DFT results

r2SCAN+rVV10 predicts that a free-standing (210) slab of antipolar orthorhombic (Pbca) ZrO$_2$ with 8 cation layers (indices defined for lattice constants 10.1, 5.3, 5.1 Å, nothing adsorbed) (remark: not checked against measurements) has a cation layer 1 effective coordination number (layers numbered from the surface, mean of top and bottom) of 5.3, a cation layer 2 effective coordination number (layers numbered from the surface, mean of top and bottom) of 6.7, a cation layer 3 effective coordination number (layers numbered from the surface, mean of top and bottom) of 6.9 and a cation layer 4 effective coordination number (layers numbered from the surface, mean of top and bottom) of 6.8.
r2SCAN+rVV10 predicts that a free-standing (100) film of 6 cation layers cut from polar orthorhombic (Pca21) HfO2 (polar axis c, with 2 × (O replaced by 2 F) on each face per 25 Å² cell) (remark: not checked against measurements) has a cation layer 1 effective coordination number (layers numbered from the surface, mean of top and bottom) of 6.6, a cation layer 2 effective coordination number (layers numbered from the surface, mean of top and bottom) of 6.8 and a cation layer 3 effective coordination number (layers numbered from the surface, mean of top and bottom) of 6.8.
r2SCAN+rVV10 gives a substrate-free Hf$_{0.5}$Zr$_{0.5}$O$_2$ film with a thickness of 5 cation layers, cut parallel to the (111) plane of the polar Pca21 crystal (each surface takes up 4 O as peroxide per 45 Å² cell, polar direction c, Hf and Zr ordered in alternate layers) (remark: not checked against measurements) an effective coordination number (ECoN) of cation layer 1 from the positive polar face of 7.3, an effective coordination number (ECoN) of cation layer 2 from the positive polar face of 6.4, an effective coordination number (ECoN) of cation layer 3 from the positive polar face of 6.6, an effective coordination number (ECoN) of cation layer 4 from the positive polar face of 6.4 and an effective coordination number (ECoN) of cation layer 5 from the positive polar face of 7.3.